Crystal; Symmetry; Case; Method; Remark; Result
ordered Hf₀.₅Zr₀.₅O₂; Pc; Al_Zr-Ta_Hf associate, polar orthorhombic phase, Hf and Zr in alternate (001) planes, charge +1, spin 1/2, about C1 symmetry, nucleus: O with 1 Ta at 2.04 Å and 2 Zr at 2.04 to 2.33 Å, 2.67 Å from the atom with the most spin; PBEsol on HSE06 geometries; a lower, rearranged state exists; "isotropic ¹⁷O hyperfine coupling a -6.43 MHz; axial ¹⁷O hyperfine coupling b (A∥ = a + 2b) -12.9 MHz; quadrupole coupling eQVzz/h of ¹⁷O 2.12 MHz; net spin on the atom (in its Voronoi cell) 0.081 electrons"
wurtzite zinc oxide; -; Cu_Zn-S_O associate, charge +2, spin 1/2, about C1 symmetry, nucleus: O with 4 Zn at 1.94 to 1.98 Å, 4.84 Å from the atom with the most spin; r²SCAN on HSE06 geometries; in a test radical the isotropic part was over 25% off the all-electron value; "isotropic ¹⁷O hyperfine coupling a -5.14 MHz; axial ¹⁷O hyperfine coupling b (A∥ = a + 2b) -2.96 MHz"